the gas-phase dissociative ionization e⁻ + LaCl3(AsH3) → LaCl3⁺ + AsH3 + 2 e⁻ by r2SCAN-D4//ωB97X-D3(BJ) (remark: not checked against measurements) -> thermochemical onset at 0 K 10.41 eV